Computed values

At the DFT (r2SCAN) level, ordered FeSb1.5As0.5 (space group #6) (remark: metallic, and in good metals electrons carry most of the heat) shows a ratio of bulk modulus to shear modulus of 1.37, a P-wave velocity VP of 4.51 km s⁻¹, a shear wave velocity of 2.74 km s⁻¹, an average acoustic velocity of 3.03 km s⁻¹, a ΘD of 333 K and a minimum lattice thermal conductivity κ_min of 0.76 W/(m K). According to DFT (r2SCAN), CaO2 (space group #15) has a ratio of bulk modulus to shear modulus of 2.09, a P-wave velocity VP of 7.18 km s⁻¹, a shear wave velocity of 3.88 km s⁻¹, an average acoustic velocity of 4.33 km s⁻¹, a ΘD of 553 K and a minimum lattice thermal conductivity κ_min of 1.5 W/(m K).